PBEsol run on Pr2Zr2O5S2 in I4/mmm finished: E_f = -3.13 eV/atom
PBEsol run on Cu2 O4 Si1 Zn1 in C2/m, #12 finished: E_f = -1.51 eV/atom
AM05 run on Ge1 Mn1 Sc1 in Pnma, #62 (remark: doubtful: it includes the strain energy of another functional's geometry) finished: E_f = -0.56 eV/atom
optPBE-vdW run on Al2 Fe1 Hg2 Mn3 in Fmmm, #69 finished: E_f = 0.17 eV/atom
PBEsol run on B1 Pd1 Pt1 in Fdd2, #43 finished: E_f = -0.30 eV/atom
PET-OMat-S (machine-learned potential) run on Cu7 Ti1 in Fm-3m, #225 finished: E_f = 0.08 eV/atom
PBEsol run on Ca2 Co2 N3 in C2/m, #12 finished: E_f = -0.54 eV/atom
HSE06 run on O6 Sb1 Sc1 Zn2 in R3, #146 (remark: doubtful: it includes the strain energy of another functional's geometry) finished: E_f = -2.09 eV/atom
r²SCAN run on Hg2 Se2 Te5 Zn5 in R3m, #160 finished: E_f = -0.48 eV/atom
WC run on Ta4Rh4As3P in Pm (remark: doubtful: it includes the strain energy of another functional's geometry) finished: E_f = -0.54 eV/atom
PBEsol run on Sc2Hf2Pd9Pt3 in I4/mmm finished: E_f = -0.97 eV/atom
r²SCAN-L run on PdTe in Fm-3m finished: E_f = -0.26 eV/atom; vs lab value: PdTe (kotulskite, P63/mmc): formation enthalpy -37.7 kJ/mol (298.15 K)
RPA@PBEsol run on MgCrH6 in R-3 (remark: doubtful: it includes the strain energy of another functional's geometry) finished: E_f = 0.36 eV/atom
HSE06 run on Al2 O6 Sr1 Zr1 in R32, #155 finished: E_f = -3.11 eV/atom
r²SCAN run on As3 In7 P2 Sb2 in R3m, #160 finished: E_f = -0.31 eV/atom
HSE06+D3(BJ) run on La2SeO5 in Aem2 finished: E_f = -2.68 eV/atom
r²SCAN run on I6 In1 K2 Sc1 in R3, #146 finished: E_f = -1.48 eV/atom
r²SCAN run on Ag3 Co1 Cu4 in P2/m, #10 finished: E_f = 0.21 eV/atom
LAK run on Ag1 Bi1 Na2 S4 in I-4, #82 (remark: doubtful: it includes the strain energy of another functional's geometry) finished: E_f = -0.60 eV/atom
r²SCAN run on Nb5Ir in Cmmm finished: E_f = -0.31 eV/atom
LDA run on Cr1 Ir3 La2 P4 in P-4m2, #115 (remark: doubtful: it includes the strain energy of another functional's geometry) finished: E_f = -1.00 eV/atom
LDA run on Pb4 S1 Se2 Te1 in R3m, #160, R3m order with 10% unlike pairs (remark: doubtful: it includes the strain energy of another functional's geometry) finished: E_f = -0.50 eV/atom
r²SCAN run on Hf1 Pt2 in I4/mmm, #139 finished: E_f = -1.11 eV/atom
LAK run on C4 Hf1 Si1 Ta2 in P3m1, #156 finished: E_f = -0.14 eV/atom